MgS (magnesium sulfide) [P63mc, no. 186] was studied in r2SCAN meta-GGA, where its lowest optical phonon frequency at Γ (imaginary shown as negative) equals 65.42 cm^-1, its mean high-frequency relative permittivity equals 3.760, its long-wavelength refractive index n∞ averaged over polarisation directions equals 1.939 and its signed birefringence (nε − nω) equals 0.011. Experimentally, MgS (Fm-3m) has a refractive index of 2.268 (at 589 nm, 298 K). Experimentally, MgS (rock-salt, Fm-3m) has an electronic permittivity of 5.11. RbMg2AsSe [I-4m2] (-1% biaxial strain in the (001) plane) was studied in PET-OMAD-S+D3(BJ) (machine-learned potential), where its lowest optical phonon frequency at Γ (imaginary shown as negative) equals 23.76 cm^-1. Within DFT (PBE), In2GaAsSb2 [P3m1] (+2% uniaxial strain along [1-100]) is found to have a lowest optical phonon frequency at Γ (imaginary shown as negative) of 33.00 cm^-1. Ni3Cu3Sn2 [Pm, no. 6] was studied in PET-OMat-S (machine-learned potential), where its lowest optical phonon frequency at Γ (imaginary shown as negative) equals 91.73 cm^-1.